Ba2AgInTe3 (space group Cmce) / r2SCAN+rVV10 / net magnetic moment μ 0.00 μB/atom
SnMg30Se32 (space group #38) / r2SCAN+rVV10 / net magnetic moment μ 0.00 μB/atom